r2SCAN run on Ga4Si3O8 (P-1) finished: density ρ = 2.87 g/cm^3, energy above the convex hull of competing phases = 215 meV per atom, cohesion energy = 5.27 eV/atom
r2SCAN run on Ca2C (C2/m) finished: density ρ = 1.72 g/cm^3, cohesion energy = 3.98 eV/atom, N(EF) = 0.83 per eV per atom
r2SCAN+rVV10 run on KZnPS4 (I-4) finished: density ρ = 2.66 g/cm^3, cohesion energy = 3.45 eV/atom
r2SCAN run on Cu2CdGeTe4 (I-42m) finished: density ρ = 5.96 g/cm^3, energy above the convex hull of competing phases = 10 meV per atom, cohesion energy = 2.96 eV/atom [experimental value: density = 6.05 g/cm³ (tetragonal)]
r2SCAN run on LiP2 (C2/m) finished: density ρ = 2.08 g/cm^3, energy above the convex hull of competing phases = 76 meV per atom, cohesion energy = 3.18 eV/atom
r2SCAN run on ordered MgIn0.5Ga0.5 (Fm-3m) finished: density ρ = 4.65 g/cm^3, cohesion energy = 2.26 eV/atom, N(EF) = 0.263 per eV per atom
r2SCAN run on half-Heusler MgPtSb (F-43m) finished: density ρ = 9.09 g/cm^3, energy above the convex hull of competing phases = -101 meV per atom, cohesion energy = 4.10 eV/atom, N(EF) = 0.40 per eV per atom
r2SCAN run on cubic perovskite CsHgF3 (Pm-3m) finished: density ρ = 6.72 g/cm^3, energy above the convex hull of competing phases = -15 meV per atom, cohesion energy = 2.96 eV/atom
rev-vdW-DF2 run on NbO2(OCN) (P21/m) finished: density ρ = 3.05 g/cm^3, energy above the convex hull of competing phases = 156 meV per atom
r2SCAN run on ThMn2Ge2 (I4/mmm) finished: density ρ = 8.58 g/cm^3, energy above the convex hull of competing phases = -126 meV per atom, cohesion energy = 4.63 eV/atom, N(EF) = 0.26 per eV per atom
r2SCAN run on AgIn3 (Pm-3m) finished: density ρ = 8.04 g/cm^3, energy above the convex hull of competing phases = 100 meV per atom, cohesion energy = 2.47 eV/atom, N(EF) = 0.44 per eV per atom
rev-vdW-DF2 run on LiI·H2O (Pmma) finished: density ρ = 3.29 g/cm^3 [experimental value: LiI(H2O) (phase not stated): density = 3.13 g/cm³]
r2SCAN+rVV10 run on tetragonal zircon BiVO4 (I41/amd) finished: density ρ = 6.33 g/cm^3, energy above the convex hull of competing phases = 18 meV per atom, cohesion energy = 5.30 eV/atom [experimental value: density = 6.25 g/cm³ (dreyerite, X-ray)]
r2SCAN+rVV10 run on ordered CsBr1.5Cl1.5 (Pmc21) finished: density ρ = 3.61 g/cm^3, energy above the convex hull of competing phases = 20 meV per atom, cohesion energy = 2.51 eV/atom
r2SCAN+D4 run on AsTeI (P3m1) finished: density ρ = 5.65 g/cm^3, energy above the convex hull of competing phases = -26 meV per atom
r2SCAN+rVV10 run on Hf2SnGeTe2 (P-4m2) finished: density ρ = 9.91 g/cm^3, cohesion energy = 5.02 eV/atom, N(EF) = 0.128 per eV per atom